## Ba2AsCl (Fd-3m, no. 227)
r2SCAN+rVV10 results
density: 4.43 g/cm³
energy above competing phases: -14 meV/atom
cohesive energy: 4.24 eV/atom

## Bi3LiNa5 (C2, no. 5)
r2SCAN results
energy above competing phases: 11 meV/atom

## Ge2H7Cl3 (P1, no. 1)
r2SCAN+D4 results
calculated band gap: 5.62 eV

## Al2Zn2Ca (I4/mmm, no. 139)
r2SCAN results
shear modulus: 42 GPa
Young's modulus: 105 GPa